{"compound": "ReMoS4", "space_group": "P-6m2", "method": "rev-vdW-DF2", "lowest optical phonon at the zone centre (negative if imaginary) [cm⁻¹]": 30.40}
{"compound": "NbSe₂", "space_group": "P6₃/mmc, hexagonal", "system": "at the lattice parameters of NbS₂", "method": "PBE+D3(BJ)", "lowest optical phonon at the zone centre (negative if imaginary) [cm⁻¹]": 51.45}
{"compound": "MoP", "space_group": "P6̄m2, hexagonal", "system": "-1.6% (0001) biaxial strain", "method": "DFT-PBE", "lowest optical phonon at the zone centre (negative if imaginary) [cm⁻¹]": 404.4}
{"compound": "AlPtY", "space_group": "P6̄2m, hexagonal", "method": "PET-OMat-S (machine-learned potential)", "lowest optical phonon at the zone centre (negative if imaginary) [cm⁻¹]": 78.69}
{"compound": "CGeSi₁₄", "space_group": "P4̄2m, tetragonal", "method": "GFN1-xTB (tight binding)", "lowest optical phonon at the zone centre (negative if imaginary) [cm⁻¹]": 93.68}
{"compound": "Al₂InSb₃", "space_group": "P3m1, trigonal", "method": "DFT-PBE", "lowest optical phonon at the zone centre (negative if imaginary) [cm⁻¹]": 37.31}
{"compound": "GeSi3", "space_group": "P-4m2", "system": "-4.5% biaxial strain in the (001) plane", "method": "DFT-PBEsol", "lowest optical phonon at the zone centre (negative if imaginary) [cm⁻¹]": 104.4}
{"compound": "HfSiTe", "system": "two-dimensional crystal, isotropic in-plane strain of +2%", "method": "DFT-PBEsol", "lowest optical phonon at the zone centre (negative if imaginary) [cm⁻¹]": 58.69}